α-cristobalite SiO₂(101) with 4.9 F atoms per nm², ligand transfer F* + AlCl(CH3)2 → CH3* + AlFCl(CH3), which hands CH3 to a top Si atom (originally bonded to 3 O and 1 F), 1.63 nm² surface cell by transition-state theory on ωB97M-V//r2SCAN+rVV10 with a CCSD(T) cluster correction (remark: r2SCAN+rVV10 missed its lab check on barriers; a higher saddle may lie on the way) -> common logarithm of the reaction frequency per free site in s⁻¹ at 150 °C, gas supplied at 1 Torr -6.7, common logarithm of the reaction frequency per free site in s⁻¹ at 250 °C, gas supplied at 1 Torr -5.5, common logarithm of the reaction frequency per free site in s⁻¹ at 350 °C, gas supplied at 1 Torr -4.8, common logarithm of the elementary-step rate constant in s⁻¹ at 150 °C, referenced to the adsorbed state -0.4, common logarithm of the elementary-step rate constant in s⁻¹ at 250 °C, referenced to the adsorbed state 1.8, common logarithm of the elementary-step rate constant in s⁻¹ at 350 °C, referenced to the adsorbed state 3.3
otherwise Br-covered Si(001)-2×1, reaction SiH4(g) → SiH3* + H* (dissociative adsorption) at the two atoms of one dimer (bare Si and bare Si), 2.36 nm² cell by transition-state theory on HSE06-D3(BJ)//r2SCAN+rVV10 with a ωB97M-V cluster correction (remark: r2SCAN+rVV10 missed its lab check on barriers) -> log10 of the number of barrier crossings per second per free site from the gas at 1 Torr, 400 °C 4.1, log10 of the number of barrier crossings per second per free site from the gas at 1 Torr, 600 °C 3.8, log10 of the number of barrier crossings per second per free site from the gas at 1 Torr, 800 °C 3.7, log10 of the number of barrier crossings per second per free site from the gas at 1 Torr, 1000 °C 3.6, log k (base 10, s⁻¹) referenced to the adsorbed state, T = 400 °C 9.7, log k (base 10, s⁻¹) referenced to the adsorbed state, T = 600 °C 10.3
otherwise H-covered Si(001)-2×1, reaction GeH4(g) → GeH3* + H* (dissociative adsorption) at the two atoms of one dimer (bare Ge and bare Ge), 2.36 nm² cell by transition-state theory on r2SCAN+rVV10 (remark: this method missed its lab check on barriers) -> log10 of the number of barrier crossings per second per free site from the gas at 1 Torr, 400 °C 1.1, log10 of the number of barrier crossings per second per free site from the gas at 1 Torr, 600 °C 1.6, log10 of the number of barrier crossings per second per free site from the gas at 1 Torr, 800 °C 2.0, log10 of the number of barrier crossings per second per free site from the gas at 1 Torr, 1000 °C 2.3, log k (base 10, s⁻¹) referenced to the adsorbed state, T = 400 °C 8.3, log k (base 10, s⁻¹) referenced to the adsorbed state, T = 600 °C 9.2